Calculated properties

Ca2FeRu3Si2P2 in Cm
functional: GGA-PBEsol
volume: 15.6 Å³/atom

Mo<sub>2</sub>NbS<sub>3</sub>Se<sub>3</sub> in P3m1, +0.5% [1-100] uniaxial strain
functional: rev-vdW-DF2
volume: 19.5 Å³/atom

C<sub>16</sub>H<sub>6</sub>S<sub>6</sub> in C2/c, 3 GPa
functional: r2SCAN+D3(BJ)
electron effective mass: 2.10 m_e

InFe<sub>2</sub>Zr in P4/mmm
functional: PBEsol+DMFT
largest lasting moment of a d shell in the paramagnet: 0.698 μB
largest instantaneous moment of a d shell: 1.850 μB
mass enhancement of the quasiparticles: 1.973